[DFT-HSE06] (100)-oriented VPt7 surface in I4/mmm, 3.9 Å thick film (remark: doubtful: it includes the strain energy of another functional's geometry): E_surf = 2.23 J/m^2
[DFT-r2SCAN] Na2AlScTeSe3 in C2/m: effective mass of electrons = 0.40 mₑ
[SG4] Zr3Au3Cu2 in P-62m, Hf substituting for Zr, 1 in 9 (remark: doubtful: it includes the strain energy of another functional's geometry): substitution energy E_sub = 0.02 eV
[DFT-r2SCAN] Co2Cu2Ag3Al in P4mm: calculated density = 8.942 g/cm³, average nearest-neighbor distance = 2.567 Å, a-axis length = 2.802 Å, lattice parameter c = 14.08 Å, mean nearest-neighbour (NN) distance of copper for a coordination number of 12 = 2.700 Å, mean nearest-neighbour (NN) distance of silver for a coordination number of 12 = 2.755 Å